Crystal, System, Theory, Result
silicon nitride cluster model Si(OH)3-NHSi(NH2)3 in the second intermediate state of its Si–N bond-breaking reaction with aqueous OH⁻, "3 further explicit waters, etchant at 1 mol/L, associative path; at this point: adduct", B3LYP-D4/C-PCM, Si–N distance to the leaving group 2.074 Å
TS1 for cleavage of the Si–N bond of Si(NH2)3–NH2 (silicon nitride cluster model) by aqueous HF, "4 further explicit waters, etchant at 1 mol/L, associative path; at this point: Si-F forms", B3LYP-D4/C-PCM, "Si–N distance to the leaving group 1.864 Å; absolute value of the imaginary frequency 151 cm⁻¹; r(Si–F, forming) 2.293 Å; angle between the forming bond and the leaving-group bond 76 °"
second transition structure along the aqueous pathway for H3O⁺-assisted Si–N scission by HF in SiCN modeled as a SiF3-NHSi(CH3)3 cluster, "3 further explicit waters, etchant at 1 mol/L, its parts already together, associative path; at this point: Si-N breaks", B3LYP-D4/C-PCM, Si–N distance to the leaving group 3.051 Å; absolute value of the imaginary frequency 200 cm⁻¹
fourth transition state in the aqueous cleavage of the Si-N bond of SiF3-NHSiH3 (a cluster model of silicon nitride) by F⁻, "6 further explicit waters, etchant at 1 mol/L, associative path; at this point: 2 H transfers", B3LYP-D4/C-PCM, Si–N distance to the leaving group 1.968 Å; absolute value of the imaginary frequency 758 cm⁻¹
second intermediate in the aqueous cleavage of the Si-N bond of Si(NH2)3-NH2 (a cluster model of silicon nitride) by HF2⁻ with NH4⁺, "3 further explicit waters, etchant at 1 mol/L, its parts already together, associative path; at this point: adduct", B3LYP-D4/C-PCM, Si–N distance to the leaving group 1.734 Å; bond angle between the newly attached and departing groups 92 °
intermediate 1 for Si-N scission in Si(OH)3-NH2 (Si3N4 cluster model) by aqueous HF2⁻, "no further explicit waters, etchant at 1 mol/L, associative path; at this point: adduct", B3LYP-D4/C-PCM, Si–N distance to the leaving group 1.719 Å; new-bond length d(Si–F) 1.751 Å; bond angle between the newly attached and departing groups 90 °